Calculated properties

r²SCAN on HSE06 geometries predicts that the N_{B}–O_{N} complex in h-BN (at the measured lattice, charge 0, spin 1/2, about Cs symmetry, nucleus: B with 3 N at 1.43 to 1.44 Å, 2.43 Å from the atom with the most spin, mean of 2 alike) (remark: in a test radical the isotropic part was over 25% off the all-electron value) has an isotropic hyperfine parameter a for ¹¹B of 14.4 MHz and an axial part b of the boron-11 hyperfine tensor (where A∥ = a + 2b) of 2.92 MHz.